surface step MoO(OH)F2* + H* → MoOF2* + H2O* on the (110) face of molybdenum
functional: harmonic transition-state theory on RPBE//rev-vdW-DF2
remark: the saddle is only one stage's, and another may be higher; DFT didn't follow the whole path
log10 k_fwd (s⁻¹ per site, unit coverages) at 200 °C: -2.9
log10 k_fwd (s⁻¹ per site, unit coverages) at 300 °C: 0.1
log10 k_fwd (s⁻¹ per site, unit coverages) at 400 °C: 2.2
base-10 logarithm of the per-site reverse rate constant in s⁻¹ at 300 °C and unit coverages: 7.0

reaction Ru(C2H5)Cp(CO)2* → RuCp(CO)2* + C2H5* on Ru(0001) precovered with 7.5 H per nm², 1.59 nm² cell
functional: harmonic transition-state theory on rev-vdW-DF2
remark: this method missed its lab check on clean surfaces' barriers; may be too fast, as any rise to the separated fragments isn't counted
log10 of the rate constant of the forward reaction in s⁻¹ at 200 °C: 7.6
log10 of the rate constant of the forward reaction in s⁻¹ at 300 °C: 8.5
log10 of the rate constant of the forward reaction in s⁻¹ at 400 °C: 9.2
decadic logarithm of the reactive sticking coefficient at 300 °C in the absence of blocking by the layer: 0.0